Computed values

CaAuAgIn (F-43m), (110) surface, 4.9 Å film / DFT-PBEsol / DOS near EF (about ±0.2 eV) 0.568 states/eV per atom
orthorhombic Au₃Ag₂In (Pmmn) / DFT-r2SCAN / E_form -0.10 eV atom⁻¹
A15 Mo₃Pt, Pd_{Pt} defect, 1 in every 8 substituted / DFT-r2SCAN / DOS near EF (about ±0.4 eV) 0.972 states/eV per atom
Mg2CdO3 (Cc), (010) surface, 15.1 Å film / HLE17 / ionization potential 6.63 eV
tetragonal YSi₃ (I4/mmm) / BEEF-vdW / DOS near EF (about ±0.4 eV) 0.365 states/eV per atom
HfPd14Ag (P4/mmm), neutral Pd vacancy (site 5 of 5), 32-atom cell / DFT-HSE06 / DOS near EF (about ±0.4 eV) 0.691 states/eV per atom
InCu3Au4Sn4 (C2/m), (100) surface, 13.2 Å film / DFT-HSE06 / calculated band gap 0.00 eV
orthorhombic HfCrAl₄ (Pmma) / HSE12 / calculated band gap 0.00 eV
monoclinic MgCd₅S₂Te₄ (Cm) / DFT-HSE06 / unit-cell parameter a 4.452 angstrom / unit-cell edge length b 7.741 angstrom / unit-cell parameter c 11.82 angstrom
orthorhombic Cd₃S₂Te (100) (Imm2), 6.4 Å thick / EV93 / calculated band gap 1.95 eV
Ta8Pt (I4/mmm), neutral Ta vacancy (14-fold site), 27-atom cell / DFT-PBEsol / DOS near EF (about ±0.4 eV) 0.826 states/eV per atom
ZrIr2Si (Cmcm), (001) surface, 10.3 Å film / DFT-r2SCAN / E_surf 2.92 J/m²
tetragonal YScCu₂O₂Se₂ (P4mm), La_{Y} defect, 1 in every 4 substituted / DFT-HSE06 / calculated maximum gap around the Fermi energy 2.051 eV / calculated energy gap between occupied and unoccupied states 2.051 eV
In8N3P2As3 (Pm), S substituting for P (site 2 of 2), 1 in 4 / DFT-HSE06 (remark: doubtful: it includes the strain energy of another functional's geometry) / substitutional energy -1.13 eV
hexagonal Ti₂VC (P6₃/mmc) / PET-OMat-S (machine-learned potential) / compression modulus 141 GPa
tetragonal NbMo₅Pt₂ (P4̄m2), Zn_{Pt} defect, 1 in every 8 substituted / DFT-HSE06 / substitutional energy 0.76 eV
D0c Pt₃Al, Ta_{Pt} defect (site 1 of 2), 1 in every 24 substituted / rMS-RPBEl (remark: doubtful) / substitutional energy -0.47 eV
monoclinic Ca₂MnBr₆ (C2/m), atomically thin sheet, 1 ML / DFT-HSE06 (remark: doubtful: it includes the strain energy of another functional's geometry) / E_form -1.97 eV atom⁻¹
Pd8Al2Sb (C2/m), (100) surface, 13.2 Å film / BEEF-vdW / DOS near EF (about ±0.2 eV) 0.403 states/eV per atom
tetragonal Ti₃FeRh₂ (101) (P4/mmm), 11.2 Å thick / DFT-PBEsol / DOS near EF (about ±0.2 eV) 0.831 states/eV per atom
WPt6Cu (P4/mmm), Ga substituting for Pt (next to 4 Cu and 8 Pt), 1 in 24 / r²SCAN+rVV10 / substitutional energy -1.11 eV
hexagonal SnSSe (P6₃mc), Sb_{S} defect, 1 in every 8 substituted / DFT (LDA) (remark: doubtful: it relaxed to a cell whose proportions differ from the given one's by over 8%) / substitutional energy 1.56 eV
orthorhombic Na₃Sr₂CaSb₂Bi (010) (Amm2), 7.0 Å thick / DFT-PBEsol / calculated band gap 0.25 eV
monoclinic ordered Zr₀.₅Ti₀.₅Sb (P2₁) / DFT-r2SCAN / DOS near EF (about ±0.4 eV) 0.518 states/eV per atom
monoclinic SrAgTaS₄ (001) (P2₁/m), 7.7 Å thick / r²SCAN+D3(BJ)-ATM+SOC / electron affinity (EA) 2.96 eV
tetragonal tricalcium aluminate (Ca₃Al₂O₆) (I4/mmm), (101) surface plane, 10.8 Å thick / DFT (LDA) / calculated min. direct gap 3.349 eV
Cu2ZnSiS4 (Pmn21), Sb substituting for Zn, 1 in 4 / DFT-r2SCAN / net μ_spin per cell 1 μ_B / largest on-site spin moment 0.314 μ_B
monoclinic Sn₂Zr₃Se₈ (110) (C2/m), 13.3 Å thick / DFT-PBEsol / electron affinity (EA) 4.67 eV
orthorhombic ordered MoS₀.₅Se₁.₅ (Pmn2₁) / SCAN+rVV10 / E_form -0.77 eV atom⁻¹
hexagonal TaNiSi (P6̄2m), V_{Si}⁰ defect (next to 3 Ni and 6 Ta), 27 atoms/cell / r²SCAN+rVV10 / DOS near EF (about ±0.4 eV) 0.648 states/eV per atom
trigonal Ga₆As₅Sb (P3m1), V_{As}⁰ defect (site 1 of 5), 36-atom supercell, referenced to the pure elements / DFT (LDA) (remark: doubtful: it includes the strain energy of another functional's geometry) / formation energy 2.73 eV
TaPtCuZn (F-43m), (110) surface, 17.4 Å film / DFT (LDA) (remark: doubtful: it includes the strain energy of another functional's geometry) / E_surf 2.28 J/m²